First-principles data

r2SCAN run on a-InGaZnO4 at a low density of 5.24 g/cm³, O atom (bonded to 1 In, 1 Ga and 1 Zn; 2.68 Å from the defect) at an O vacancy holding two H (charge +2; as one H on metal and a hydroxyl; the missing O was bonded to 2 Ga and 2 Zn; nearest metals Ga at 1.8 Å, Ga at 1.9 Å, Zn at 2.6 Å, Zn at 3.4 Å and Zn at 3.6 Å) (remark: not checked against measurements; a learned potential made the glass; includes a lasting rearrangement of the glass; without the cell's charged background, about 0.2 eV higher per unit of positive charge; with the core hole its sign may differ) finished: initial-state O 1s core-level shift (CLS) from the mean O binding energy in the defect-free film = 0.41 eV, ΔEB(O 1s, initial state) with respect to the same site in the defect-free cell = 0.34 eV
r2SCAN run on amorphous mixed oxide of indium, gallium and zinc in the atomic proportions 1:1:2, O atom (bonded to 2 In and 2 Zn; 3.26 Å from the defect) at interstitial H (charge -1; as H on metal; nearest metals Ga at 1.6 Å, Zn at 1.9 Å, Zn at 2.3 Å, In at 3.0 Å and Zn at 3.2 Å) (remark: not checked against measurements; a learned potential made the glass; usually not the lowest form at this charge; includes a lasting rearrangement of the glass; without the cell's charged background, about 0.2 eV higher per unit of positive charge; with the core hole its sign may differ) finished: initial-state O 1s core-level shift (CLS) from the mean O binding energy in the defect-free film = 0.32 eV, ΔEB(O 1s, initial state) with respect to the same site in the defect-free cell = 0.03 eV
r2SCAN run on amorphous mixed oxide of indium, gallium and zinc in the atomic proportions 1:3:6, O atom (bonded to 1 In and 3 Zn; to 4 Zn without the defect; 3.84 Å from the defect) at interstitial H (charge +1; as a hydroxyl; nearest metals Zn at 2.5 Å, Zn at 2.5 Å, In at 2.7 Å, Ga at 2.9 Å and Zn at 3.0 Å) (remark: not checked against measurements; a learned potential made the glass; the structure isn't a minimum in HSE06; without the cell's charged background, about 0.2 eV higher per unit of positive charge; with the core hole its sign may differ) finished: initial-state O 1s core-level shift (CLS) from the mean O binding energy in the defect-free film = -0.03 eV, ΔEB(O 1s, initial state) with respect to the same site in the defect-free cell = 0.01 eV
r2SCAN run on amorphous mixed oxide of indium, gallium and zinc in the atomic proportions 2:1:2, O atom (bonded to 3 In and 1 Zn; 3.20 Å from the defect) at interstitial H (charge -1; as H on metal; nearest metals Ga at 1.7 Å, In at 1.9 Å, In at 3.0 Å, Ga at 3.0 Å and In at 3.2 Å) (remark: not checked against measurements; a learned potential made the glass; usually not the lowest form at this charge; without the cell's charged background, about 0.2 eV higher per unit of positive charge; with the core hole its sign may differ) finished: initial-state O 1s core-level shift (CLS) from the mean O binding energy in the defect-free film = 0.10 eV, ΔEB(O 1s, initial state) with respect to the same site in the defect-free cell = -0.02 eV
r2SCAN run on a-In-Zn-O (cation ratio In:Zn = 1:3), O atom (bonded to 2 In and 2 Zn; 2.91 Å from the defect) at an O vacancy holding one H (charge +1; as H on metal; the missing O was bonded to 2 In and 2 Zn; nearest metals Zn at 1.8 Å, Zn at 2.3 Å, In at 2.5 Å, In at 2.6 Å and Zn at 2.8 Å) (remark: not checked against measurements; a learned potential made the glass; without the cell's charged background, about 0.2 eV higher per unit of positive charge; with the core hole its sign may differ) finished: initial-state O 1s core-level shift (CLS) from the mean O binding energy in the defect-free film = -0.18 eV, ΔEB(O 1s, initial state) with respect to the same site in the defect-free cell = 0.11 eV
r2SCAN run on amorphous mixed oxide of indium, gallium and zinc in the atomic proportions 2:1:1, O atom (bonded to 2 In and 1 Ga; 3.24 Å from the defect) at an O vacancy (charge 0; the missing O was bonded to 1 In, 1 Ga and 1 Zn; nearest metals Ga at 1.4 Å, In at 1.8 Å, Zn at 2.0 Å, In at 3.6 Å and In at 3.8 Å) (remark: not checked against measurements; a learned potential made the glass; with the core hole its sign may differ) finished: initial-state O 1s core-level shift (CLS) from the mean O binding energy in the defect-free film = -0.28 eV, ΔEB(O 1s, initial state) with respect to the same site in the defect-free cell = -0.04 eV
r2SCAN run on amorphous In-Ga-Zn oxide (In:Ga:Zn = 1:3:2), O atom (bonded to 2 In and 1 Ga; 3.73 Å from the defect) at interstitial H (charge +1; as a hydroxyl; nearest metals Ga at 2.4 Å, Zn at 2.6 Å, In at 2.6 Å, Ga at 2.7 Å and Zn at 2.9 Å) (remark: not checked against measurements; a learned potential made the glass; without the cell's charged background, about 0.2 eV higher per unit of positive charge; with the core hole its sign may differ) finished: initial-state O 1s core-level shift (CLS) from the mean O binding energy in the defect-free film = 0.14 eV, ΔEB(O 1s, initial state) with respect to the same site in the defect-free cell = 0.05 eV
r2SCAN run on a-In-Zn-O (cation ratio In:Zn = 1:2), O atom (bonded to 1 In and 3 Zn; 3.71 Å from the defect) at interstitial H (charge -1; as a hydroxyl; nearest metals Zn at 2.3 Å, Zn at 2.4 Å, Zn at 2.5 Å, In at 2.8 Å and Zn at 3.0 Å) (remark: not checked against measurements; a learned potential made the glass; metals trap two of the electrons, and in HSE06 such forms are almost never as stable as charge +1; without the cell's charged background, about 0.2 eV higher per unit of positive charge; with the core hole its sign may differ) finished: initial-state O 1s core-level shift (CLS) from the mean O binding energy in the defect-free film = 0.14 eV, ΔEB(O 1s, initial state) with respect to the same site in the defect-free cell = -0.01 eV
r2SCAN run on amorphous mixed oxide of indium, gallium and zinc in the atomic proportions 1:1:4, O atom (bonded to 1 Ga and 3 Zn; 3.12 Å from the defect) at an O vacancy (charge 0; the missing O was bonded to 4 Zn; nearest metals Zn at 1.7 Å, Zn at 1.8 Å, Zn at 2.0 Å, Zn at 2.1 Å and Zn at 2.8 Å) (remark: not checked against measurements; a learned potential made the glass; with the core hole its sign may differ) finished: initial-state O 1s core-level shift (CLS) from the mean O binding energy in the defect-free film = -0.09 eV, ΔEB(O 1s, initial state) with respect to the same site in the defect-free cell = -0.01 eV
r2SCAN run on a-In-Ga-O (cation ratio In:Ga = 1:1), O atom (bonded to 1 In and 2 Ga; 3.05 Å from the defect) (the higher in shift of 2 such) at an O vacancy (charge +2; the missing O was bonded to 1 In and 2 Ga; nearest metals In at 2.1 Å, Ga at 2.2 Å, Ga at 2.3 Å, Ga at 2.7 Å and Ga at 3.2 Å) (remark: not checked against measurements; a learned potential made the glass; includes a lasting rearrangement of the glass; without the cell's charged background, about 0.2 eV higher per unit of positive charge; with the core hole its sign may differ) finished: initial-state O 1s core-level shift (CLS) from the mean O binding energy in the defect-free film = -0.11 eV, ΔEB(O 1s, initial state) with respect to the same site in the defect-free cell = -0.09 eV
r2SCAN run on a-Ga-Zn-O (cation ratio Ga:Zn = 1:5), O atom (bonded to 4 Zn; 3.84 Å from the defect) at an O vacancy (charge +2; the missing O was bonded to 4 Zn; nearest metals Zn at 2.1 Å, Zn at 2.3 Å, Zn at 2.3 Å, Zn at 2.4 Å and Zn at 2.9 Å) (remark: not checked against measurements; a learned potential made the glass; without the cell's charged background, about 0.2 eV higher per unit of positive charge; with the core hole its sign may differ) finished: initial-state O 1s core-level shift (CLS) from the mean O binding energy in the defect-free film = 0.17 eV, ΔEB(O 1s, initial state) with respect to the same site in the defect-free cell = 0.15 eV
r2SCAN run on a-In-Zn-O (cation ratio In:Zn = 2:1), O atom (bonded to 4 In; 3.73 Å from the defect) at interstitial H (charge +1; as a hydroxyl; nearest metals In at 2.4 Å, In at 2.7 Å, In at 2.8 Å, In at 2.9 Å and In at 3.3 Å) (remark: not checked against measurements; a learned potential made the glass; without the cell's charged background, about 0.2 eV higher per unit of positive charge; with the core hole its sign may differ) finished: initial-state O 1s core-level shift (CLS) from the mean O binding energy in the defect-free film = 0.01 eV, ΔEB(O 1s, initial state) with respect to the same site in the defect-free cell = 0.29 eV
r2SCAN run on amorphous mixed oxide of indium, gallium and zinc in the atomic proportions 5:1:6, O atom (bonded to 2 Ga and 1 Zn; 3.68 Å from the defect) at interstitial H (charge +1; as a hydroxyl; nearest metals Zn at 2.6 Å, Ga at 2.7 Å, Zn at 2.8 Å, Zn at 2.8 Å and In at 2.9 Å) (remark: not checked against measurements; a learned potential made the glass; without the cell's charged background, about 0.2 eV higher per unit of positive charge; with the core hole its sign may differ) finished: initial-state O 1s core-level shift (CLS) from the mean O binding energy in the defect-free film = 0.13 eV, ΔEB(O 1s, initial state) with respect to the same site in the defect-free cell = 0.06 eV
r2SCAN run on amorphous mixed oxide of indium, gallium and zinc in the atomic proportions 4:2:3, O atom (bonded to 1 In, 2 Ga and 1 Zn; to 1 In and 2 Ga without the defect; 3.06 Å from the defect) at an O vacancy (charge +2; the missing O was bonded to 1 In, 1 Ga and 1 Zn; nearest metals Zn at 2.0 Å, Ga at 2.5 Å, In at 2.5 Å, Zn at 3.2 Å and Ga at 3.6 Å) (remark: not checked against measurements; a learned potential made the glass; without the cell's charged background, about 0.2 eV higher per unit of positive charge; with the core hole its sign may differ) finished: initial-state O 1s core-level shift (CLS) from the mean O binding energy in the defect-free film = 0.30 eV, ΔEB(O 1s, initial state) with respect to the same site in the defect-free cell = 0.70 eV
r2SCAN run on amorphous In-Zn oxide (In:Zn = 1:1), O atom (bonded to 2 In and 2 Zn; 3.24 Å from the defect) at an O vacancy (charge 0; the missing O was bonded to 3 In and 1 Zn; nearest metals In at 2.0 Å, In at 2.4 Å, Zn at 2.6 Å, In at 2.8 Å and Zn at 3.4 Å) (remark: not checked against measurements; a learned potential made the glass; with the core hole its sign may differ) finished: initial-state O 1s core-level shift (CLS) from the mean O binding energy in the defect-free film = 0.14 eV, ΔEB(O 1s, initial state) with respect to the same site in the defect-free cell = 0.03 eV
r2SCAN run on amorphous In-Ga-Zn oxide (In:Ga:Zn = 4:1:1), O atom (bonded to 3 In; 3.07 Å from the defect) at interstitial H (charge +1; as a hydroxyl; nearest metals In at 2.7 Å, In at 2.8 Å, In at 2.9 Å, In at 3.0 Å and In at 3.1 Å) (remark: not checked against measurements; a learned potential made the glass; includes a lasting rearrangement of the glass; without the cell's charged background, about 0.2 eV higher per unit of positive charge; with the core hole its sign may differ) finished: initial-state O 1s core-level shift (CLS) from the mean O binding energy in the defect-free film = -0.49 eV, ΔEB(O 1s, initial state) with respect to the same site in the defect-free cell = 0.12 eV
r2SCAN run on a-In-Ga-O (cation ratio In:Ga = 2:1), O atom (bonded to 2 In and 1 Ga; to 3 In and 1 Ga without the defect; 2.71 Å from the defect) at an O vacancy (charge 0; the missing O was bonded to 1 In and 2 Ga; nearest metals Ga at 2.0 Å, In at 2.1 Å, Ga at 2.3 Å, In at 2.4 Å and In at 3.2 Å) (remark: not checked against measurements; a learned potential made the glass; with the core hole its sign may differ) finished: initial-state O 1s core-level shift (CLS) from the mean O binding energy in the defect-free film = -0.09 eV, ΔEB(O 1s, initial state) with respect to the same site in the defect-free cell = -0.29 eV
r2SCAN run on a-Ga-Zn-O (cation ratio Ga:Zn = 5:1), O atom (bonded to 3 Ga; 2.89 Å from the defect) at an O vacancy holding one H (charge +1; as H on metal; the missing O was bonded to 2 Ga and 1 Zn; nearest metals Ga at 1.9 Å, Ga at 2.0 Å, Ga at 3.2 Å, Ga at 3.3 Å and Zn at 3.5 Å) (remark: not checked against measurements; a learned potential made the glass; without the cell's charged background, about 0.2 eV higher per unit of positive charge; with the core hole its sign may differ) finished: initial-state O 1s core-level shift (CLS) from the mean O binding energy in the defect-free film = 0.72 eV, ΔEB(O 1s, initial state) with respect to the same site in the defect-free cell = 0.25 eV
r2SCAN run on a-In-Zn-O (cation ratio In:Zn = 5:1), O atom (bonded to 2 In and 1 Zn; 2.75 Å from the defect) at an O vacancy (charge 0; the missing O was bonded to 1 In and 2 Zn; nearest metals In at 1.7 Å, Zn at 1.7 Å, Zn at 2.6 Å, In at 3.5 Å and In at 3.6 Å) (remark: not checked against measurements; a learned potential made the glass; with the core hole its sign may differ) finished: initial-state O 1s core-level shift (CLS) from the mean O binding energy in the defect-free film = -0.37 eV, ΔEB(O 1s, initial state) with respect to the same site in the defect-free cell = 0.03 eV